Mo$_{17}$FeN$_{36}$ (Cm); r2SCAN (remark: the magnetic order is undecided); largest atomic moment: 2.07 μB; magnetisation: 0.05 T; size of the spin polarisation at Fermi level: 100 %; lead of parallel spins over the best other order: 1 meV per magnetic atom
FeCo4Ni7 (P4/mmm); r2SCAN; largest atomic moment: 3.13 μB; magnetisation: 1.41 T; size of the spin polarisation at Fermi level: 61 %; lead of parallel spins over the best other order: 40 meV per magnetic atom
YMnIr (Imma); r2SCAN; largest atomic moment: 3.54 μB; magnetisation: 0.00 T; size of the spin polarisation at Fermi level: 0.00 %; lead of parallel spins over the best other order: -133 meV per magnetic atom
TcSr$_{2}$O$_{4}$ (I4/mmm); r2SCAN; largest atomic moment: 1.47 μB; magnetisation: 0.00 T; lead of parallel spins over the best other order: -320 meV per magnetic atom